DFT results

According to DFT-r2SCAN, rhombohedral ScAlO₃ (R3c) has a density of 4.08 g/cm³, an energy above competing phases of 54 meV/atom and a cohesive energy of 6.76 eV/atom. As measured, ScAlO3 (perovskite, Pnma) has a density of 4.28 g/cm³.
At the DFT-r2SCAN level, MgSc₂Se₄ spinel shows a density of 4.09 g/cm³, an energy above competing phases of -6 meV/atom and a cohesive energy of 4.67 eV/atom.
According to DFT-r2SCAN, hexagonal ThRh₃B (P6̄m2) has a density of 11.79 g/cm³, an energy above competing phases of 248 meV/atom, a cohesive energy of 6.37 eV/atom and a states at Fermi level of 0.37 per eV per atom.
According to DFT-r2SCAN, half-Heusler TaRuSb has a density of 11.51 g/cm³, an energy above competing phases of -150 meV/atom and a cohesive energy of 6.06 eV/atom.